Calculated properties

zincblende SiC, Zr substitutional on C, neutral, Zr relaxed off the site, like an interstitial beside a vacancy, 1e20 defects/cm³
functional: r²SCAN + T-matrix and Boltzmann transport
remark: this method missed its lab check
average phonon-defect relaxation rate 1/τ at 2 THz, mass mismatch only: 0.63 ns⁻¹
average phonon-defect relaxation rate 1/τ at 3 THz, mass mismatch only: 4.5 ns⁻¹
average phonon-defect relaxation rate 1/τ at 4 THz, mass mismatch only: 26 ns⁻¹
average phonon-defect relaxation rate 1/τ at 6 THz, mass mismatch only: 340 ns⁻¹
average phonon-defect relaxation rate 1/τ at 8 THz, mass mismatch only: 100 ns⁻¹
average phonon-defect relaxation rate 1/τ at 12 THz, mass mismatch only: 67 ns⁻¹